Calculated properties

| formula | symmetry | case | method | surface energy [J/m²] |
|---|---|---|---|---|
| Ta2O5 | Cmmm | (010) surface, 13.0 Å film | PET-OMat-S (machine-learned potential) | 0.63 |